r²SCAN+rVV10 run on amorphous Si42C10O64 cell representing H-free SiOC with 9 at.% C, one H2O molecule, at one cell's bottleneck, in a ring of 14 Si, 2 C and 12 O atoms, centred 2.95 Å from the nearest atom of the undisturbed glass, closest contact H to O 2.17 Å, at the transition state (remark: the glass is a bond-switching model; for the intact gas, which may also react with the glass) finished: net Bader charge on the molecule = 0.00 e, internuclear distance of the longest bond in the molecule = 0.966 Å, largest single-atom displacement of the glass network = 0.04 Å, strain energy of the glass network = 0.02 eV
r²SCAN+rVV10 run on H12Si108 model of a-Si:H with 10% H, one CH4 molecule, at one cell's lowest site, centred 2.09 Å from the nearest atom of the undisturbed glass, closest contact H to H 2.06 Å, at rest (remark: a learned potential made the glass) finished: net Bader charge on the molecule = -0.05 e, internuclear distance of the longest bond in the molecule = 1.092 Å, largest single-atom displacement of the glass network = 0.32 Å, strain energy of the glass network = 0.12 eV
r²SCAN+rVV10 run on borophosphosilicate glass with a 3:2:14 molar ratio of boron to phosphorus to silicon (model composition Si28B6P4O75), one CH4 molecule, at one cell's bottleneck, in a ring of 5 Si, 2 B and 7 O atoms, centred 1.98 Å from the nearest atom of the undisturbed glass, closest contact H to O 2.03 Å, at the transition state (remark: the glass is a bond-switching model; bonds of the glass change; counted from a lower form of the glass) finished: net Bader charge on the molecule = 0.00 e, internuclear distance of the longest bond in the molecule = 1.087 Å, largest single-atom displacement of the glass network = 2.35 Å, strain energy of the glass network = 1.01 eV
r²SCAN+rVV10 run on F-doped silicon oxide (SiOF) with 7 at.% F (amorphous Si36F8O68 model), one N2 molecule, at one cell's lowest site, centred 3.18 Å from the nearest atom of the undisturbed glass, closest contact N to O 3.00 Å, at rest (remark: the glass is a bond-switching model) finished: net Bader charge on the molecule = 0.00 e, molecular bond length d = 1.112 Å, largest single-atom displacement of the glass network = 0.06 Å, strain energy of the glass network = 0.01 eV
r²SCAN+rVV10 run on Si27C18O45H54 model of organosilicate glass (SiCOH) with a methyl-to-silicon ratio of 2:3, one N2 molecule, at one cell's bottleneck, centred 1.9 Å from the nearest atom of the undisturbed glass, closest contact N to H 2.29 Å, at the transition state (remark: the glass is a bond-switching model) finished: net Bader charge on the molecule = -0.03 e, molecular bond length d = 1.112 Å, largest single-atom displacement of the glass network = 0.62 Å, strain energy of the glass network = 0.36 eV
r²SCAN+rVV10 run on densified amorphous SiO2, one HF molecule, at one cell's bottleneck, in a ring of 10 Si and 10 O atoms, centred 1.9 Å from the nearest atom of the undisturbed glass, closest contact H to O 1.55 Å, at the transition state (remark: the glass is a bond-switching model; a lower path may be missing) finished: net Bader charge on the molecule = -0.05 e, molecular bond length d = 0.963 Å, largest single-atom displacement of the glass network = 0.52 Å, strain energy of the glass network = 0.56 eV
r²SCAN+rVV10 run on amorphous carbon-doped silicon oxide (SiCOH) with a methyl/Si molar ratio of one third (represented by Si30C10O55H30), one CH4 molecule, at one cell's lowest site, centred 2.38 Å from the nearest atom of the undisturbed glass, closest contact H to H 2.27 Å, at rest (remark: the glass is a bond-switching model) finished: net Bader charge on the molecule = 0.01 e, internuclear distance of the longest bond in the molecule = 1.093 Å, largest single-atom displacement of the glass network = 0.48 Å, strain energy of the glass network = 0.02 eV
r²SCAN+rVV10 run on amorphous SiCN:H with a hydrogen content of 39 at.% (simulation cell Si36N22C28H54), one CO2 molecule, at one cell's bottleneck, in a ring of 12 Si, 5 C and 7 N atoms, centred 1.79 Å from the nearest atom of the undisturbed glass, closest contact O to H 1.99 Å, at the transition state (remark: the glass is a bond-switching model; for the intact gas, which may also react with the glass) finished: net Bader charge on the molecule = -0.05 e, internuclear distance of the longest bond in the molecule = 1.171 Å, largest single-atom displacement of the glass network = 1.10 Å, strain energy of the glass network = 0.70 eV
r²SCAN+rVV10 run on a-C:H with 36 at.% H (modeled as C96H54), one HF molecule, at one cell's bottleneck, in a ring of 27 C atoms, centred 1.53 Å from the nearest atom of the undisturbed glass, closest contact H to H 1.69 Å, at the transition state (remark: the glass is a bond-switching model) finished: net Bader charge on the molecule = -0.07 e, molecular bond length d = 0.952 Å, largest single-atom displacement of the glass network = 0.63 Å, strain energy of the glass network = 0.44 eV
r²SCAN+rVV10 run on organosilicate glass (SiCOH) with one methyl group to each Si (modelled as Si22C22O33H66), one N2 molecule, at one cell's lowest site, centred 2.29 Å from the nearest atom of the undisturbed glass, closest contact N to H 2.69 Å, at rest (remark: the glass is a bond-switching model) finished: net Bader charge on the molecule = -0.01 e, molecular bond length d = 1.112 Å, largest single-atom displacement of the glass network = 1.72 Å, strain energy of the glass network = 0.03 eV
r²SCAN+rVV10 run on amorphous SiOCN (hydrogen content 11 at.%, cell composition Si40O40N18C10H14), one N2 molecule, at one cell's lowest site, centred 2.97 Å from the nearest atom of the undisturbed glass, closest contact N to H 2.47 Å, at rest (remark: the glass is a bond-switching model; for the intact gas, which may also react with the glass) finished: net Bader charge on the molecule = -0.01 e, molecular bond length d = 1.113 Å, largest single-atom displacement of the glass network = 0.05 Å, strain energy of the glass network = 0.00 eV
r²SCAN+rVV10 run on amorphous SiBCN (hydrogen content 8 at.%, cell composition Si28B24N54C8H10), one N2 molecule, at one cell's bottleneck, centred 1.69 Å from the nearest atom of the undisturbed glass, closest contact N to H 1.77 Å, at the transition state (remark: the glass is a bond-switching model; for the intact gas, which may also react with the glass; what the saddle joins is unconfirmed; the top is approximate, as no saddle converged) finished: net Bader charge on the molecule = -0.11 e, molecular bond length d = 1.116 Å, largest single-atom displacement of the glass network = 0.71 Å, strain energy of the glass network = 0.28 eV
r²SCAN+rVV10 run on AlN (amorphous), one N2 molecule, at one cell's lowest site, centred 2.49 Å from the nearest atom of the undisturbed glass, closest contact N to Al 2.07 Å, at rest (remark: a learned potential made the glass; for the intact gas, which may also react with the glass; the gas is partly an ion, which semilocal DFT favours) finished: net Bader charge on the molecule = -0.38 e, molecular bond length d = 1.123 Å, largest single-atom displacement of the glass network = 0.12 Å, strain energy of the glass network = 0.18 eV
r²SCAN+rVV10 run on hydrogenated amorphous silicon carbide (SiC:H) with 42% H (modelled as Si40C44H60), one HCl molecule, at one cell's bottleneck, centred 1.55 Å from the nearest atom of the undisturbed glass, closest contact H to H 1.39 Å, at the transition state (remark: the glass is a bond-switching model; for the intact gas, which may also react with the glass) finished: net Bader charge on the molecule = -0.06 e, molecular bond length d = 1.318 Å, largest single-atom displacement of the glass network = 1.29 Å, strain energy of the glass network = 0.64 eV
r²SCAN+rVV10 run on phosphosilicate glass (P/Si molar ratio 0.125, simulated as Si32P4O74), one HF molecule, at one cell's lowest site, centred 2.35 Å from the nearest atom of the undisturbed glass, closest contact H to O 1.47 Å, at rest (remark: the glass is a bond-switching model) finished: net Bader charge on the molecule = -0.06 e, molecular bond length d = 0.978 Å, largest single-atom displacement of the glass network = 0.26 Å, strain energy of the glass network = 0.13 eV
r²SCAN+rVV10 run on amorphous SiO2 (OH/Si = 1/6, modeled as Si36O75H6), one CO2 molecule, at one cell's bottleneck, in a ring of 10 Si and 10 O atoms, centred 1.91 Å from the nearest atom of the undisturbed glass, closest contact O to H 2.18 Å, at the transition state (remark: the glass is a bond-switching model) finished: net Bader charge on the molecule = -0.06 e, internuclear distance of the longest bond in the molecule = 1.169 Å, largest single-atom displacement of the glass network = 0.85 Å, strain energy of the glass network = 0.56 eV